{"compound": "AgZn/CdZnTe₂ (110)", "method": "r²SCAN", "areal energy density of the interface [J m⁻²]": 0.67}
{"compound": "a-Zr₀.₈Hf₀.₂O₂/Si gate stack", "method": "dielectric-dependent PBE0", "remark": "a learned potential made the glass; this method failed its lab check", "calculated forbidden gap width of the dielectric [eV]": 5.523}